Simulation summary

LAK on r2SCAN geometries predicts that an O atom (of a hydroxyl; neighbours Ga at 1.87 Å (which has 4 O), In at 2.26 Å (6 O); H at 0.983 Å; 0.98 Å from the defect) at interstitial H (charge +1; as a hydroxyl; nearest metals Ga at 2.4 Å, Ga at 2.6 Å, In at 2.7 Å, In at 2.8 Å and Ga at 2.9 Å) in amorphous InGaZnO4 (cooled at 270 K/ps) (remark: such values missed their lab check; a learned potential made the glass; the sign means little, as η is near 1) has a C_Q(¹⁷O) of 5.54 MHz and an asymmetry ηQ of the quadrupole coupling tensor of 0.94.